DFT results

* Pd8Te [I4/mmm, #139]: DFT (r2SCAN) heat of formation -0.13 eV atom⁻¹
* Y2PPo [R-3m, #166]: DFT (r2SCAN) heat of formation -1.62 eV atom⁻¹
* NiRhGe4 [P4/mmm, #123]: DFT (r2SCAN) heat of formation -0.20 eV atom⁻¹
* KGdMo2O8 [P-1]: r²SCAN+U heat of formation -2.52 eV atom⁻¹